DFT results

At the LDA level, a freestanding sheet of InGaS2 (Cm) (2 monolayers) (remark: doubtful) shows a VBM depth below vacuum of 5.52 eV. According to BEEF-vdW, Ge substituting for In in La2InBi5 (Cmmm) (1 in 4) has a near-Fermi-level density of states (DOS, window half-width ≈ 0.4 eV) of 0.613 states/eV per atom. According to r²SCAN, neutral hydrogen in an interstitial position in Ge7Si7C2 (Cm) (calculated in a cell of 32 atoms) (remark: doubtful: the moment doesn't fit the electron count, so bands are partly filled on this k-mesh) has a net spin magnetic moment per cell of 0.575 μ_B and a maximum local spin moment of 0.115 μ_B. According to r²SCAN, the BaGa2Ge2(100) surface (I4/mmm) (8.9 Å thick film) has a workfunction of 3.83 eV. According to PBEsol, the Sc4AsTe3(100) surface (I4/mmm) (8.5 Å thick film) has a workfunction of 3.32 eV. At the r²SCAN level, YRh4NiGa2 (P4/mmm) shows a lattice parameter a of 4.315 Å and a lattice parameter c of 6.300 Å. At the HSE06 level, the ScVO3(001) surface (Pnma) (7.5 Å thick film) shows a CBM depth below vacuum of 3.04 eV. According to r²SCAN, germanium-site magnesium in hexagonal Mn3Ge (1/6 substitution) has a near-Fermi-level density of states (DOS, window half-width ≈ 0.4 eV) of 0.700 states/eV per atom, a spin polarization ratio near the Fermi energy of -32.95 %, a net spin magnetic moment per cell of 60.46 μ_B and a maximum local spin moment of 3.521 μ_B. According to PBEsol, W substituting for Mg in bridgmanite (MgSiO3) (Pnma) (1 in 8) (remark: doubtful: the cell isn't fully relaxed) has a substitution energy E_sub of 8.03 eV. According to MACE-MPA-0 (machine-learned potential), Y2Co2Ga (Cmmm) (remark: without LO-TO splitting) has a highest optical phonon frequency at Γ of 220 cm^-1. According to r2SCAN+SOC, the neutral sulfur vacancy in PdPt3S4 (P42/m) (32-atom supercell, referenced to the pure elements) has an E_f of 3.82 eV. According to r2SCAN+SOC, the (100) surface of NbWMo4 (Cmm2) (7.9 Å film) (remark: doubtful: it includes the strain energy of another functional's geometry) has a surface energy per unit area of 3.48 J m⁻². At the PET-OMat-S (machine-learned potential) level, Ti3RhCo4Ir4 (P2/m) shows an arithmetic mean of the Voigt and Reuss shear moduli of 126.5 GPa, a Young's modulus E in the Hill approximation of 320.3 GPa, a highest zone-center phonon frequency of the computed cell of 276.3 cm^-1, an enthalpy of mixing ΔH_mix from the P2/m end members Ti3RhCo8 and Ti3RhIr8 of -10.60 meV per atom, a ν_VRH of 0.266 and a speed of sound (longitudinal, polycrystalline) of 5.500 km s⁻¹. At the PBEsol level, CsRbBr2F2 (Cmcm) shows an arithmetic mean of the Voigt and Reuss shear moduli of 7.78 GPa, a Young's modulus E in the Hill approximation of 20.71 GPa, a highest zone-center phonon frequency of the computed cell of 288.1 cm^-1, an enthalpy of mixing ΔH_mix from the I4/mmm end members RbBrF and CsBrF of 5.992 meV per atom, a ν_VRH of 0.330 and a speed of sound (longitudinal, polycrystalline) of 2.743 km s⁻¹. At the r²SCAN level, O substituting for F in K2TlGaF6 (R-3) (1 in 18) shows a calculated largest energy gap near the Fermi level of 3.003 eV and a calculated energy gap between occupied and unoccupied states of 0.768 eV. According to PET-OMat-S (machine-learned potential), EuS2 (Immm) has a ΔHf of -1.40 eV per atom. At the PBEsol level, AuZnGe (F-43m) shows a near-Fermi-level density of states (DOS, window half-width ≈ 0.2 eV) of 0.284 states/eV per atom, a ⟨vF⟩ of 10.64 10⁵ m/s, an arithmetic mean of the Voigt and Reuss shear moduli of 14.65 GPa, a Young's modulus E in the Hill approximation of 41.89 GPa, an elastic stiffness c11 of 110.1 GPa and an elastic stiffness c12 of 94.23 GPa. According to SevenNet-0 (machine-learned potential), rhodium-site copper in CaRhGe2 (C2/m) (1/8 substitution) has a substitution energy E_sub of 1.13 eV. According to LDA, the SrTcO3(100) surface (C2/m) (12.2 Å thick film) (remark: doubtful: it includes the strain energy of another functional's geometry) has a surface energy per unit area of 0.63 J m⁻². According to N12, the scandium monoxide(11-20) surface (R-3m) (6.6 Å thick film) has a workfunction of 2.46 eV. At the r²SCAN level, the neutral beryllium vacancy in BeCd3S2Te2 (R3m) (calculated in a cell of 32 atoms) (remark: doubtful: the result may have an error that comes from the set-up or the analysis) shows an average outward breathing displacement of the defect's nearest neighbours of -0.134 Å. According to r²SCAN, a neutral As interstitial in SrRh6SiAs3 (P-6m2) (33-atom cell, from the pure elements) has an E_f of 4.48 eV. At the PBEsol level, neutral oxygen in an interstitial position in CoCu2Al4 (R-3m) (28-atom supercell, referenced to the pure elements) shows an E_f of -2.93 eV. According to PBEsol, Ir3Ni7 (C2/m) has an incompressibility of 279 GPa. At the GAM level, IrB3 (P-6m2) shows a near-Fermi-level density of states (DOS, window half-width ≈ 0.4 eV) of 0.434 states/eV per atom. According to TASK, ScInCrF6 (C2) has a net spin moment of 0.44 μB/atom. According to r2SCAN+D3(BJ), Bi4SSeTe4 (Cm) has a mass per unit volume of 7.504 g/cc, an average distance from each atom to its closest neighbor of 2.972 Å, a lattice parameter a of 20.36 Å, a lattice parameter b of 4.294 Å, a lattice parameter c of 7.433 Å and a lattice parameter β (conventional cell) of 97.05 degrees. According to HSE06, tin-site phosphorus in chalcopyrite-type zinc tin antimonide (1/8 substitution) (remark: doubtful: it includes the strain energy of another functional's geometry) has a substitution energy E_sub of 1.42 eV. According to PBEsol, gallium-site silicon (5-fold site) in ScPdGa4 (P21/m) (1/16 substitution) has a near-Fermi-level density of states (DOS, window half-width ≈ 0.4 eV) of 0.315 states/eV per atom. According to HSE06+D3, a freestanding sheet of SrO4Cl2 (Ccce) (2 monolayers) has a VBM depth below vacuum of 5.63 eV. At the rSCAN level, a neutral O vacancy (3-fold site) in Al3PO7 (R3m) (33-atom cell, from the pure elements) (remark: doubtful: it includes the strain energy of another functional's geometry) shows an E_f of 7.59 eV. According to PBEsol, Ta4Mo5 (I4/mmm) has an incompressibility of 248 GPa.